DFT results

With LDA, we obtain for AgAuRe<sub>2</sub>O<sub>8</sub> (space group I-4, tetragonal) (remark: doubtful: it includes the strain energy of another functional's geometry) a mixing energy relative to AgReO<sub>4</sub> and AuReO<sub>4</sub> in the I41/a structure of -0.175 meV/atom.